Simulation summary

| compound | space group | case | functional | remark | result |
|---|---|---|---|---|---|
| initially bare c-TaN(100), with 2.6 N per nm² each exchanged for 3 F | - | removal of one surface atom as TaF5(g), 0.77 nm² cell | r²SCAN+rVV10 | not checked against measurements; an upper bound; r2SCAN+rVV10's magnetism here may be an artefact; the starting surface has a lower form | lowest removal energy found among the sites, with any ligands supplied by the surface 4.11 eV |
| GaAs | - | complex formed by an arsenic-on-gallium antisite defect and the gallium vacancy (As_Ga–V_Ga), charge 0, spin 1/2, about C1 symmetry, nucleus: As with 4 Ga at 2.46 to 2.48 Å, 4.06 Å from the atom with the most spin | HSE06 | probably depends on the cell's size; the isotropic part lacks core polarization; in a test radical the isotropic part was over 25% off the all-electron value | principal HFCC A(⁷⁵As), smallest in magnitude -0.93 MHz; principal HFCC A(⁷⁵As), intermediate in magnitude -1.89 MHz; largest-magnitude principal value of the ⁷⁵As hyperfine tensor 52.0 MHz |
| Ga₂O₃ with an amorphous structure | - | O atom (bonded to 3 Ga; 1.86 Å from the defect) at interstitial H (charge -1; as a hydroxyl; nearest metals Ga at 2.5 Å, Ga at 2.5 Å, Ga at 2.7 Å, Ga at 2.9 Å and Ga at 3.1 Å) | r²SCAN | such values missed their lab check; a learned potential made the glass; metals trap two of the electrons; the sign means little, as η is near 1 | C_Q(¹⁷O) 2.31 MHz; EFG tensor asymmetry 0.96 |
| a-SiO₂ surface at a coverage of 4.1 OH/nm² | - | band of the O-H stretch of hydrogen-bonded OH bonded to Si (the lower in wavenumber of 2 such; one mode per cell) at the reacting site after the step (O)2Hf(NEtMe)2* + H2O → (O)2Hf(NEtMe)(OH)* + HNEtMe (earlier: Hf(NEtMe)4 binds at O-H and loses NEtMe as HNEtMe, then the grafted group loses NEtMe as HNEtMe to another O-H), 1.5 nm² cell | rev-vdW-DF2 | not checked against measurements; one small patch, and a learned potential made the glass; the product may have lower forms | infrared intensity per cell for polarization perpendicular to the surface 0.1 km/mol |
| amorphous indium gallium zinc oxide with an atomic ratio of In:Ga:Zn = 3:1:1 | - | In atom (bonded to 6 O at 2.12 to 2.35 Å), defect-free, quenched sample 6 | r²SCAN | such values missed their lab check, which had only other elements; a learned potential made the glass | nuclear quadrupole interaction constant C_Q(¹¹⁵In) -76 MHz; EFG tensor asymmetry 0.41 |
| bare wurtzite ZnO(10-10) | - | reaction ZrCl4 → ZrCl3* + Cl* (dissociative adsorption), 1.34 nm² cell | r²SCAN+rVV10 | - | length of the new zirconium–oxygen bond in the reaction product 2.00 Å; length of the new chlorine–zinc bond in the reaction product 2.28 Å |
| monoclinic CoGe | C2/m | (110) top surface, current along [001], single crystal with fully diffuse surfaces | r²SCAN + a Boltzmann size-effect model | not checked against measurements; its bulk resistivity comes from a calculation that missed its lab check | resistivity of a 5 nm wide square wire at 295 K 71.3 μΩ cm; resistivity of a 10 nm wide square wire at 295 K 55.5 μΩ cm; resistivity of a 20 nm wide square wire at 295 K 46.4 μΩ cm |
| anatase TiO₂(001) with a terminal hydroxyl coverage of 4.7 OH/nm² | - | reaction O-H* + Si2Cl6 → O-Si(SiCl3)Cl2* + HCl (first ligand exchange; SiCl3 = trichlorosilyl), 1.28 nm² cell | transition-state theory on rev-vdW-DF2//r²SCAN+rVV10 | r2SCAN+rVV10 missed its lab check on barriers; other bonds change too; the saddle may be that of another motion | log₁₀ of the rate of crossing the barrier from the gas, per free site, in s⁻¹, at p = 1 Torr and T = 100 °C -1.2; log₁₀ of the rate of crossing the barrier from the gas, per free site, in s⁻¹, at p = 1 Torr and T = 200 °C -1.0; log₁₀ of the rate of crossing the barrier from the gas, per free site, in s⁻¹, at p = 1 Torr and T = 300 °C -0.9; log₁₀ of the rate of crossing the barrier from the gas, per free site, in s⁻¹, at p = 1 Torr and T = 400 °C -0.7; log10(k/s⁻¹) from an intermediate at 100 °C 6.7; log10(k/s⁻¹) from an intermediate at 200 °C 8.0 |